At the PBEsol level, the band of the C-C stretch of CH3 bonded to C (mixed with the rock of CH3 bonded to C; bend of CH bonded to two C and Ru; one mode per cell) at the reacting site after the step O-H* + Ru(EtCp)(dmpd) → O-Ru(EtCp)* + Hdmpd (dmpd = 2,4-dimethylpentadienyl) on (101) surface of α-cristobalite SiO2 with 4.9 Q³ silanols/nm² (slab model with a cell area of 1.6 nm²) (remark: the product may have lower forms) shows a mean bond length ⟨r⟩ of the stretching bonds of 1.522 Å.
At the PBEsol level, the band of the Si-H stretch of SiH2 bonded to two Si (the lower in wavenumber of 2 such; one mode per cell) at the reacting site before the step H* + H* → H2(g) (with both atoms from the first of two neighbouring top atoms that aren't dimerised (SiH-H and GeH-H); each site atom also has an outer H) on hydrogen-covered 2×1 silicon (001) surface (slab model with a cell area of 2.4 nm²) shows a mean bond length ⟨r⟩ of the stretching bonds of 1.509 Å.